{"formula": "3C-carborundum", "sg": "F-43m", "case": "point defect Y_Si, in the q = -1 charge state", "xc": "DFT (r2SCAN)", "displacement of Y from the lattice site [Å]": 0.01}